First-principles data

With DFT (r2SCAN), we obtain for ordered Zr₁.₅Ti₁.₅Sn (space group Pm, #6) a density of 6.690 g/cm³, a mean distance to the nearest neighbour of 2.921 Å, a lattice constant a of 5.588 Å, a lattice constant b of 4.913 Å, a lattice constant c of 5.919 Å and a β of the conventional cell of 90.54 °.
With DFT (r2SCAN), we obtain for a substitutional Lu impurity at the Y site in CaY₂Al₉ (space group R-3m, #166) (1 out of 8) a substitution energy of 0.17 eV.
Calculations on a neutral Se-site vacancy (next to 1 Ti and 2 Zr) in Zr₂TiSn₂Se₁₀ (space group C2/m, #12) (30-atom cell, chemical potentials of the pure elements) with r²SCAN+rVV10 (remark: doubtful: it includes the strain energy of another functional's geometry) yield a formation energy of 2.85 eV.
Calculations on the (10-10) face of CuAuO₂ (space group P6₃/mmc, #194) (7.7 Å slab) with HISS yield a calculated band gap of 0.00 eV.